Simulation summary

G0W0 with the Bethe-Salpeter equation (from r²SCAN) run on PbInF7 (P2_1) finished: theoretical optical band gap (G0W0-BSE) = 4.63 eV, G0W0-BSE energy of the first direct exciton = 4.64 eV, theoretical binding energy of the exciton associated with the optical gap = 0.97 eV
G0W0 with the Wannier-Mott model (from r²SCAN) run on tetragonal BiOBr (P4/nmm) (remark: estimated for the indirect exciton, with the direct one at 3.83 eV, and with the binding by the Wannier-Mott model) finished: theoretical optical band gap (G0W0-BSE) = 3.43 eV; vs lab value: band gap = 2.7 eV (matlockite, approximate value)
G0W0 with the Bethe-Salpeter equation (from r²SCAN) run on KYO2 (R-3m) finished: theoretical optical band gap (G0W0-BSE) = 5.83 eV, G0W0-BSE energy of the first direct exciton = 5.83 eV, theoretical binding energy of the exciton associated with the optical gap = 0.68 eV